Rb2AgScF6 in Fm-3m, gap: HSE06, wavelength: 193, thickness: 500 by r2SCAN with independent particles and HSE06's gap => spread in the absorption edge across light polarizations 0.00 eV, α at λ = 193 nm 7.72 per μm, photovoltaic efficiency limit for an absorber thickness of 500 nm 0.0 %, ε$_{∞}$ (IPA) 2.28, V-number 72.3
CdZr$_{2}$(109) in No. 139 by r²SCAN => work function 3.74 eV
Ni$_{2}$Si in No. 62 by isotropic Eliashberg theory in r2SCAN => superconducting critical temperature T$_{c}$ (isotropic Migdal–Eliashberg, r2SCAN, with any spin–orbit coupling correction) 0.0 K
CaN$_{3}$Ti$_{2}$ in No. 164 by r²SCAN => r2SCAN resistivity of a square wire of width 8 nm at 300 K 70.2 μΩ cm
C$_{2}$TcU in No. 62 by r2SCAN, quasi-harmonic to first order => r²SCAN orientation-averaged coefficient of linear thermal expansion at 300 K 5.9 ppm/K, r²SCAN mean coefficient of linear thermal expansion (CLTE) between 300 and 1000 K 7.0 ppm/K, mode-averaged Grüneisen parameter at 300 K calculated with the r²SCAN functional 1.59, r2SCAN thermal pressure coefficient at 300 K 4.35 MPa/K
Zr4Co4Ge7 in I4/mmm by r²SCAN => blueshift of the highest-frequency Raman-active mode under 1% linear compression 12.5 cm^-1
AlCNSi in No. 156 by r2SCAN+rVV10 => maximum directional lattice thermal conductivity at 300 K from the Boltzmann transport equation with r2SCAN 345.18 W/m-K, increase in lattice thermal conductivity on isotopic purification at 300 K (dispersion-corrected r2SCAN) 2.67 %
double perovskite Ba$_{2}$MnMoO$_{6}$ by r2SCAN+U => phonon mean free path at 50% cumulative lattice thermal conductivity at 300 K (BTE, r2SCAN+U) 9.1 nm, four-phonon contribution to the total scattering rate of heat-carrying phonons at 300 K (BTE, r2SCAN+U) 13.6 %
Na$_{2}$S$_{5}$Si$_{2}$ in No. 63 by r2SCAN+rVV10 => density 2.13 g/cc, energy relative to competing phases -16 meV per atom, cohesive energy E$_{c}$ 4.09 eV per atom [measured: Na2S5Si2 (orthorhombic): density 2.09 g/cm³ (experimental density)]
BaCu in No. 194 by r2SCAN+rVV10 => volume per atom 34.8 Å³/atom
Ga$_{2}$GeN$_{4}$Zn in No. 121 by G0W0@r2SCAN => p-type Fermi surface complexity factor N$_{v}$*K* from G0W0 1.4, G₀W₀ quasiparticle hole mass in the direction of smallest mass 0.78 mₑ, m$_{h}$* (G0W0, heaviest direction) 1.00 mₑ, assured hole complexity factor (G0W0) 1.4, assured DOS mass m$_{d}$* for holes from G₀W₀ 1.15 mₑ
AgO$_{2}$Sr in No. 12 by r²SCAN => lattice thermal conductivity along the a axis at 300 K from the Boltzmann transport equation with r2SCAN 6.53 W/m-K, κ$_{ph}$(300 K) parallel to b from the Peierls–Boltzmann equation at the r²SCAN level 5.06 W/m-K, κ$_{L}$ along c at 300 K (r2SCAN-BTE) 5.03 W/m-K, Λ at κ$_{cum}$/κ$_{L}$ = 0.5 (r2SCAN phonon BTE, 300 K) 17.8 nm, isotopically pure average lattice thermal conductivity at 300 K (r2SCAN, BTE) 5.58 W/m-K, 4-phonon to total scattering rate ratio for heat-carrying modes (phonon BTE, r2SCAN, 300 K) 7.8 %